{"compound": "(130)-oriented SmAu4Si2 surface", "space_group": "Cmmm, #65", "method": "r2SCAN", "E_surf [J m-2]": 1.05}
{"compound": "CrSiO3", "space_group": "Pnma, #62", "method": "r2SCAN+U", "bulk modulus B_0 [GPa]": 159}
{"compound": "CsY3Ge5", "space_group": "Cmcm, #63", "method": "PBEsol", "enthalpy of formation [eV atom⁻¹]": -0.63}
{"compound": "CaY14HfON15", "space_group": "P4mm, #99", "method": "r2SCAN+rVV10", "calculated electronic band gap [eV]": 0.00}
{"compound": "(001)-oriented Y2C2Te surface", "space_group": "Pnma, #62", "method": "r2SCAN+rVV10", "valence band maximum below the vacuum level [eV]": 5.25}
{"compound": "Gd16Ti15O45(BO3)", "space_group": "P1", "method": "r2SCAN+U", "net spin moment [Bohr magnetons per atom]": 1.21}
{"compound": "TiSi6(BH4)4F24", "space_group": "C2, #5", "method": "r2SCAN", "enthalpy of formation [eV atom⁻¹]": -2.04}
{"compound": "Zr2Se3", "space_group": "C2/m, #12", "method": "r2SCAN+rVV10", "net spin moment [Bohr magnetons per atom]": 0.00}
{"compound": "Cu6GaGe", "space_group": "Pmm2", "method": "r2SCAN", "volume [Å³/atom]": 12.2}
{"compound": "CdSc2S4 thiospinel", "method": "r2SCAN", "volume [Å³/atom]": 22.3}
{"compound": "TiNbAl2", "space_group": "I4/mmm, #139", "method": "r2SCAN, from the Fermi surface", "average plasma frequency [eV]": 4.78}
{"compound": "(110)-oriented Mg5Ag9 surface", "space_group": "P4/mmm, #123", "method": "r2SCAN", "E_surf [J m-2]": 0.91}